Crystal & Space group & Case & Theory & Theoretical smallest valence-to-conduction band gap at the same k-point [eV] & experimental value \\
\hline
rock-salt rubidium iodide & - & - & GW (G0W0 from PBE) & 6.031 & band gap = 6.1 eV (rocksalt) \\
Ca2TeO5 & C2/c & - & DFT-PBEsol & 2.708 & - \\
CdGa2GeN4 & I-4 & +1.5% biaxial strain in the (001) plane, other dimensions held & HSE06@PBE & 1.882 & - \\
BaAlGeH & P3m1 & -2.25% [0001] uniaxial strain & GW (G0W0 from PBE) & 1.413 & - \\